Computed values

## α-quartz SiO2 (P3221), Hf on Si's site next to interstitial H, charge 0, spin 1/2, about C1 symmetry, nucleus: O with 1 Si at 1.60 Å and 1 Hf at 1.92 Å, 2.3 Å from the atom with the most spin
HSE06 results
remark: this charge is never the stable one
isotropic hyperfine interaction with the oxygen-17 nucleus: -40.3 MHz
anisotropic part b of the ¹⁷O hyperfine interaction (A∥ = a_iso + 2b): -6.49 MHz
nuclear quadrupole coupling constant of ¹⁷O: -2.90 MHz
EFG asymmetry parameter η: 0.11
N↑ − N↓ in the atom's Voronoi cell: 0.038 electrons
atomic s spin population ρ_s (PAW sphere): 0.005 electrons

## monoclinic HfO2, molybdenum substitutional on hafnium, charge 0, spin 1, about C1 symmetry, nucleus: O with 1 Mo at 2.13 Å and 3 Hf at 2.14 to 2.25 Å, 2.13 Å from the atom with the most spin
HSE06 results
isotropic hyperfine interaction with the oxygen-17 nucleus: -0.19 MHz
anisotropic part b of the ¹⁷O hyperfine interaction (A∥ = a_iso + 2b): -2.39 MHz
nuclear quadrupole coupling constant of ¹⁷O: -2.04 MHz
EFG asymmetry parameter η: 0.33
N↑ − N↓ in the atom's Voronoi cell: 0.043 electrons
atomic p spin population ρ_p (PAW sphere): 0.011 electrons